Calculated properties

crystal; symmetry; method; result
KRbIn2As2O; Cm, No. 8; DFT (PBEsol); "Voigt–Reuss–Hill shear modulus 17.23 GPa; aggregate Young's modulus Y (VRH) 42.79 GPa; highest Gamma-point phonon wavenumber of the calculated cell 562.9 1/cm; mixing enthalpy with respect to C2/m Rb2In2As2O and C2/m K2In2As2O 1.249 meV per atom; ν_VRH 0.242; longitudinal wave speed cL in a polycrystal 3.284 km s⁻¹"
MgCd2HgSe4; P3m1, No. 156; PET-MAD-S 1.6+D3(BJ) (machine-learned potential); "Voigt–Reuss–Hill shear modulus 15.77 GPa; aggregate Young's modulus Y (VRH) 42.82 GPa; elastic constant C11 72.27 GPa; elastic constant C12 41.22 GPa; elastic constant C13 36.09 GPa; elastic constant C33 79.83 GPa"
FrLi3S2; P-3m1; PET-MAD-S 1.6 (machine-learned potential); "Voigt–Reuss–Hill shear modulus 3.08 GPa; aggregate Young's modulus Y (VRH) 8.07 GPa; elastic constant C11 13.88 GPa; elastic constant C12 7.23 GPa; elastic constant C13 6.11 GPa; elastic constant C33 6.06 GPa"
Pt10InSn; C2/m, No. 12; PET-MAD-S 1.6 (machine-learned potential); "Voigt–Reuss–Hill shear modulus 43.18 GPa; aggregate Young's modulus Y (VRH) 120.6 GPa; highest Gamma-point phonon wavenumber of the calculated cell 179.1 1/cm; mixing enthalpy with respect to C2/m Pt5In and C2/m Pt5Sn 0.965 meV per atom; ν_VRH 0.397; longitudinal wave speed cL in a polycrystal 3.653 km s⁻¹"
Pd5Pb; C2/m, No. 12; PET-MAD-S 1.6 (machine-learned potential); "Voigt–Reuss–Hill shear modulus 35.57 GPa; aggregate Young's modulus Y (VRH) 98.43 GPa; ν_VRH 0.384; longitudinal wave speed cL in a polycrystal 3.866 km s⁻¹; aggregate shear-wave velocity VS 1.679 km s⁻¹; Debye temperature derived from elastic moduli 223.1 K"
Ba3Mg2CdO6; C2, No. 5; DFT (PBEsol); "Voigt–Reuss–Hill shear modulus 32.43 GPa; aggregate Young's modulus Y (VRH) 85.84 GPa; highest Gamma-point phonon wavenumber of the calculated cell 613.8 1/cm; mixing enthalpy with respect to P3121 BaMgO2 and P3121 BaCdO2 0.349 meV per atom; ν_VRH 0.324; longitudinal wave speed cL in a polycrystal 4.838 km s⁻¹"
Ru3Ni2Al5; P2/m, No. 10; MACE-MPA-0 (machine-learned potential); "Voigt–Reuss–Hill shear modulus 105.5 GPa; aggregate Young's modulus Y (VRH) 265.7 GPa; ν_VRH 0.259; longitudinal wave speed cL in a polycrystal 6.772 km s⁻¹; aggregate shear-wave velocity VS 3.863 km s⁻¹; Debye temperature derived from elastic moduli 543.0 K"
CdSn3Se4; Pm-3m, No. 221; PET-OMAD-S (machine-learned potential); "Voigt–Reuss–Hill shear modulus 22.12 GPa; aggregate Young's modulus Y (VRH) 58.04 GPa; highest Gamma-point phonon wavenumber of the calculated cell 100.1 1/cm; mixing enthalpy with respect to Fm-3m CdSe and Fm-3m SnSe 9.760 meV per atom; ν_VRH 0.312; longitudinal wave speed cL in a polycrystal 3.546 km s⁻¹"
Ag2MgGeTe4; I-4, No. 82; DFT (PBEsol); "Voigt–Reuss–Hill shear modulus 13.61 GPa; aggregate Young's modulus Y (VRH) 37.05 GPa; elastic constant C11 55.93 GPa; elastic constant C12 38.67 GPa; elastic constant C13 39.10 GPa"
HgGeS; P3m1, No. 156; BEEF-vdW; "Voigt–Reuss–Hill shear modulus 4.80 GPa; aggregate Young's modulus Y (VRH) 12.67 GPa; elastic constant C11 42.37 GPa; elastic constant C12 10.41 GPa; elastic constant C13 3.68 GPa"
MgHfAu2Si2; P-6m2; MACE-MPA-0 (machine-learned potential); "Voigt–Reuss–Hill shear modulus 49.71 GPa; aggregate Young's modulus Y (VRH) 129.2 GPa; elastic constant C11 193.6 GPa; elastic constant C12 93.13 GPa; elastic constant C13 72.61 GPa; elastic constant C33 130.5 GPa"
MgYNiCu; F-43m, No. 216; MACE-MPA-0 (machine-learned potential); "Voigt–Reuss–Hill shear modulus 15.13 GPa; aggregate Young's modulus Y (VRH) 42.18 GPa; elastic constant C11 100.6 GPa; elastic constant C12 49.39 GPa; elastic constant C44 10.48 GPa; ν_VRH 0.394"
ZrNbAl6; C2/m, No. 12; SevenNet-l3i5 (machine-learned potential); "Voigt–Reuss–Hill shear modulus 37.44 GPa; aggregate Young's modulus Y (VRH) 101.4 GPa; ν_VRH 0.354; longitudinal wave speed cL in a polycrystal 6.234 km s⁻¹; aggregate shear-wave velocity VS 2.961 km s⁻¹; Debye temperature derived from elastic moduli 387.1 K"
HfMoCN; Pmn21, No. 31; PET-MAD-S 1.6 (machine-learned potential); "Voigt–Reuss–Hill shear modulus 162.2 GPa; aggregate Young's modulus Y (VRH) 408.4 GPa; ν_VRH 0.258; longitudinal wave speed cL in a polycrystal 6.780 km s⁻¹; aggregate shear-wave velocity VS 3.870 km s⁻¹; Debye temperature derived from elastic moduli 567.0 K"
V3Rh2Pt; P4/mmm, No. 123; SevenNet-0 (machine-learned potential); "Voigt–Reuss–Hill shear modulus 47.26 GPa; aggregate Young's modulus Y (VRH) 133.0 GPa; elastic constant C11 322.7 GPa; elastic constant C12 165.9 GPa; elastic constant C13 220.2 GPa; elastic constant C33 309.9 GPa"
NaGaSiO4; I-4, No. 82; MACE-MPA-0 (machine-learned potential); "Voigt–Reuss–Hill shear modulus 28.02 GPa; aggregate Young's modulus Y (VRH) 71.03 GPa; elastic constant C11 90.44 GPa; elastic constant C12 25.09 GPa; elastic constant C13 41.00 GPa; elastic constant C33 64.24 GPa"
YCu2P2; P-3m1, No. 164; PET-MAD-S 1.6 (machine-learned potential); "Voigt–Reuss–Hill shear modulus 56.42 GPa; aggregate Young's modulus Y (VRH) 142.6 GPa; elastic constant C11 177.1 GPa; elastic constant C12 52.69 GPa; elastic constant C13 64.68 GPa; elastic constant C33 189.4 GPa"
Sr2Si3GeO10; P-1, No. 2; rigid-ion Morse (force field); "Voigt–Reuss–Hill shear modulus 57.01 GPa; aggregate Young's modulus Y (VRH) 151.6 GPa; ν_VRH 0.330; longitudinal wave speed cL in a polycrystal 7.095 km s⁻¹; aggregate shear-wave velocity VS 3.578 km s⁻¹; Debye temperature derived from elastic moduli 529.7 K"
In8PAs6Sb; R3m, No. 160; PET-OMat-S (machine-learned potential); "Voigt–Reuss–Hill shear modulus 24.42 GPa; aggregate Young's modulus Y (VRH) 62.47 GPa; elastic constant C11 83.98 GPa; elastic constant C12 30.48 GPa; elastic constant C13 26.09 GPa; elastic constant C33 91.52 GPa"
BaYZn2Ge2; P-3m1; MACE-MPA-0 (machine-learned potential); "Voigt–Reuss–Hill shear modulus 32.89 GPa; aggregate Young's modulus Y (VRH) 81.54 GPa; elastic constant C11 117.3 GPa; elastic constant C12 27.61 GPa; elastic constant C13 36.29 GPa; elastic constant C33 57.68 GPa"
CdZnAl4O8; R3m, No. 160; PET-MAD-S 1.6 (machine-learned potential); "Voigt–Reuss–Hill shear modulus 73.93 GPa; aggregate Young's modulus Y (VRH) 196.4 GPa; elastic constant C11 307.0 GPa; elastic constant C12 128.1 GPa; elastic constant C13 126.2 GPa; elastic constant C33 346.3 GPa"
PdIn2; I4/mcm; PET-MAD-S 1.6 (machine-learned potential); "Voigt–Reuss–Hill shear modulus 20.02 GPa; aggregate Young's modulus Y (VRH) 54.87 GPa; elastic constant C11 95.46 GPa; elastic constant C12 68.35 GPa; elastic constant C13 55.69 GPa; elastic constant C33 87.18 GPa"
Hf2V2N3; Imm2, No. 44; MACE-MPA-0 (machine-learned potential); "Voigt–Reuss–Hill shear modulus 95.06 GPa; aggregate Young's modulus Y (VRH) 249.0 GPa; ν_VRH 0.310; longitudinal wave speed cL in a polycrystal 5.808 km s⁻¹; aggregate shear-wave velocity VS 3.050 km s⁻¹; Debye temperature derived from elastic moduli 448.2 K"
Ni3N; P-6m2; PET-OMat-S (machine-learned potential); "Voigt–Reuss–Hill shear modulus 89.56 GPa; aggregate Young's modulus Y (VRH) 235.6 GPa; elastic constant C11 340.7 GPa; elastic constant C12 157.8 GPa; elastic constant C13 137.7 GPa; elastic constant C33 362.2 GPa"